First-principles data

compound  space group  method  largest lasting moment of a d shell in the paramagnet [μB]  largest instantaneous moment of a d shell [μB]  mass enhancement of the quasiparticles
RuAlCo₈Ni₆  I4/mmm  PBEsol+DMFT  0.769  1.593  2.090